{"formula": "monoclinic CrNbTe5", "sg": "P21/m, #11", "xc": "r2SCAN+rVV10", "mean Cr Bader volume [Å3]": 12.1, "mean Nb Bader volume [Å3]": 15.0, "mean Te Bader volume [Å3]": 33.2}
{"formula": "rhombohedral YCo2Cu", "sg": "R3m, #160", "xc": "r²SCAN", "mean Y Bader volume [Å3]": 16.1, "mean Co Bader volume [Å3]": 16.4, "mean Cu Bader volume [Å3]": 16.9}
{"formula": "hexagonal Nb2AlB6", "sg": "P6/mmm, #191", "xc": "r²SCAN", "mean Nb Bader volume [Å3]": 11.5, "mean Al Bader volume [Å3]": 4.0, "mean B Bader volume [Å3]": 8.9}
{"formula": "monoclinic PbB2Cl8", "sg": "C2/c, #15", "xc": "r2SCAN+rVV10", "mean Pb Bader volume [Å3]": 23.3, "mean B Bader volume [Å3]": 2.5, "mean Cl Bader volume [Å3]": 29.8}
{"formula": "tetragonal TiIr2Pd", "sg": "P4/mmm, #123", "xc": "r²SCAN", "mean Ti Bader volume [Å3]": 8.6, "mean Ir Bader volume [Å3]": 17.2, "mean Pd Bader volume [Å3]": 14.5}
{"formula": "monoclinic PdPtIn", "sg": "P21/m, #11", "xc": "r²SCAN", "mean Pd Bader volume [Å3]": 16.3, "mean Pt Bader volume [Å3]": 19.1, "mean In Bader volume [Å3]": 14.6}
{"formula": "monoclinic SrLuAuSe3", "sg": "P21/m, #11", "xc": "r2SCAN+rVV10", "mean Sr Bader volume [Å3]": 18.9, "mean Lu Bader volume [Å3]": 14.1, "mean Au Bader volume [Å3]": 22.1, "mean Se Bader volume [Å3]": 31.2}
{"formula": "hexagonal YCuO3", "sg": "P63cm, #185", "xc": "r²SCAN", "mean Y Bader volume [Å3]": 11.9, "mean Cu Bader volume [Å3]": 9.8, "mean O Bader volume [Å3]": 13.1}